Compound & Symmetry & Method & Formation energy [eV/atom] \\
\hline
AlGeZr4 & P4/mcc, no. 124 & r2SCAN meta-GGA & -0.58 \\
ZnMnSi4O10 & P4/ncc & r2SCAN+U & -2.76 \\
RbSeTe & C2, no. 5 & r2SCAN+rVV10 & -0.75 \\
RbPaS2 & R-3m & r2SCAN+rVV10 & -1.71 \\